Simulation summary

## CsAlAsH (P3m1), +0.8% biaxial strain parallel to (0001)
DFT-PBEsol results
directional harmonic mean hole mass ⟨1/m_h*⟩⁻¹: 1.478 mₑ
strain energy: 0.843 meV/atom
mean biaxial stress (tension positive): 0.694 GPa

## CsKH2Cl4 (I422), constrained to the CsKH2Br4 lattice
DFT-PBEsol results
remark: doubtful
directional harmonic mean hole mass ⟨1/m_h*⟩⁻¹: 1.827 mₑ